compound & symmetry & case & theory & result \\
\hline
hexagonal C$_{2}$TaTi & P$\bar{6}$m2 & - & DFT (PBE) & density of states within about 0.2 eV of the Fermi level 0.305 states/eV per atom; mean Fermi velocity 5.794 10⁵ m/s \\
trigonal BInNP & P3m1 & - & DFT (PBE) & lowest optical phonon at the zone centre (negative if imaginary) 129.6 cm⁻¹ \\
trigonal Bi$_{3}$Ga$_{2}$In & P3m1 & - & PBEsol+D3 & calculated band gap 0.00 eV \\
trigonal Hf$_{3}$S$_{4}$Se$_{2}$ & P$\bar{3}$m1 & P$\bar{3}$m1-ordered, unlike-pair fraction 17% & HSE06@PBE & calculated smallest direct gap 1.894 eV \\